Calculated properties

Compound; System; Method; Remark; Result
unsupported (001) nanosheet comprising 2 cationic layers of orthorhombic Pca21-ZrO2; polar axis c, bare, faces named by its polarization as cut; LDA on r2SCAN+rVV10 geometries; "not checked against measurements; the film left that phase as it relaxed, and what it became depends on the search"; "surface excess energy per unit area relative to the parent crystal, averaged over both sides 1.550 J m-2; total energy relative to the bulk m-phase (P21/c) 1330.9 meV per cation; electron potential energy in vacuum outside the positive polar surface minus that outside the negative one 0.00 eV"
unsupported (001) nanosheet comprising 4 cationic layers of orthorhombic Pca21-HfO2; polar axis c, with 2 × (O replaced by 2 F) on each face per 26 Å² cell, faces named by its polarization as cut; HSE06 on r2SCAN+rVV10 geometries; "not checked against measurements; the film left that phase as it relaxed, and what it became depends on the search"; "slab excess energy over the bulk crystal and isolated HF and H2O at 0 K, divided by the combined area of both faces -1.504 J m-2; total energy referenced to the monoclinic (P21/c) bulk crystal and isolated HF and H2O at T = 0 K -542.3 meV per cation; electron potential energy in vacuum outside the positive polar surface minus that outside the negative one 0.00 eV"
freestanding (110)-oriented tetragonal Hf0.5Zr0.5O2 (P42/nmc) thin film with a thickness of 5 cation layers; indexed on a 3.6 × 3.6 × 5.2 Å cell, Hf and Zr in alternate planes, bare; r2SCAN on r2SCAN+rVV10 geometries; "not checked against measurements; the film left that phase as it relaxed, and what it became depends on the search"; "surface excess energy per unit area relative to the parent crystal, averaged over both sides 1.310 J m-2; total energy relative to the bulk m-phase (P21/c) 543.0 meV per cation; abs. face-to-face vacuum-level offset 0.08 eV"
3-cation-layer free-standing (010) slab of C2/m θ-Al2O3; indexed on a 11.8 × 2.9 × 5.6 Å cell, bare; LDA on r2SCAN+rVV10 geometries; "not checked against measurements; the film left that phase as it relaxed, and what it became depends on the search"; "surface excess energy per unit area relative to the parent crystal, averaged over both sides 1.527 J m-2; energy relative to the bulk α (corundum, R-3c) phase 1145.7 meV per cation; abs. face-to-face vacuum-level offset 0.00 eV"